Ba$_2$ScZrSe$_6$ in Fm-3m
functional: r²SCAN+rVV10
ε$_1$ at 633 nm: 9.2
dielectric loss factor ε″ at 633 nm wavelength: 5.2

Ba$_2$AuGe in Cmcm
functional: DFT (r2SCAN)
ε$_1$ at 633 nm: 0.45
dielectric loss factor ε″ at 633 nm wavelength: 8.7